DFT results

Crystal; Case; Functional; Remark; NQCC C_Q for ¹⁷O [MHz]
amorphous InGaZnO4 of low density (5.53 g/cm³); "O atom (bonded to 1 Ga and 2 Zn; 2.75 Å from the defect) at an O vacancy holding one H (charge +1; as H on metal; the missing O was bonded to 2 In and 1 Zn; nearest metals In at 1.9 Å, In at 2.0 Å, In at 3.2 Å, Zn at 3.4 Å and In at 3.4 Å)"; LAK on r²SCAN geometries; "such values missed their lab check; a learned potential made the glass; includes a lasting rearrangement of the glass"; 4.03